DFT results

WC predicts that a neutral Rh interstitial in LaRhAl11 (P-1) (26-atom cell) has a DOS within ~0.4 eV of E_F of 0.393 states/eV per atom.
r²SCAN predicts that Si on the Ge site (Si_{Ge}) in TiCu2Ge (P4/mmm) (25% Si-doped) has a DOS within ~0.4 eV of E_F of 0.538 states/eV per atom.
HSE predicts that Mo on the Pd site (Mo_{Pd}) (site 1 of 4) in Pd20Te7 (R-3) (sublattice concentration 1/20) has a DOS within ~0.4 eV of E_F of 0.360 states/eV per atom.
r²SCAN predicts that Ag substituting for Mg in MgHf2C (P63/mmc) (1 in 8) has a DOS within ~0.4 eV of E_F of 0.593 states/eV per atom.
GGA-PBEsol predicts that Fe on the W site (Fe_{W}) in WSi2O6 (C2/c) (sublattice concentration 1/4) has a DOS within ~0.4 eV of E_F of 0.202 states/eV per atom, a near-E_F spin polarization of -51.73 %, a net spin magnetization integrated over the cell of 4.014 Bohr magnetons and a maximum local spin moment of 3.626 Bohr magnetons.
HSE12s gives Mg9CdAu6 (P-31m) (large pair separation) a DOS within ~0.4 eV of E_F of 0.286 states/eV per atom.
r²SCAN gives MoPd9Ag2 (P4/mmm) a DOS within ~0.4 eV of E_F of 0.915 states/eV per atom.
vdW-DF3-opt1 predicts that Sb on the Si site (Sb_{Si}) (site 3 of 5) in VCoNi3Si7 (Amm2) (sublattice concentration 1/14) has a DOS within ~0.4 eV of E_F of 0.444 states/eV per atom.
HSE12 predicts that Ru2CuAl3 (P4/nmm) has a DOS within ~0.4 eV of E_F of 0.206 states/eV per atom.
r2SCAN+SOC predicts that a neutral vacant N site (Va_{N}) (next to 1 Al and 3 Ga) in GaAl2N2P (P3m1) (24 atoms/cell) has a DOS within ~0.4 eV of E_F of 0.153 states/eV per atom.
r²SCAN gives Ag on the Au site (Ag_{Au}) (site 1 of 2) in Sr4Au3Bi (I4/mmm) (sublattice concentration 1/15) a DOS within ~0.4 eV of E_F of 0.464 states/eV per atom.
GGA-PBEsol predicts that Se on the Te site (Se_{Te}) in Hf6NiTe2 (P31m) (sublattice concentration 1/6) has a DOS within ~0.4 eV of E_F of 0.636 states/eV per atom.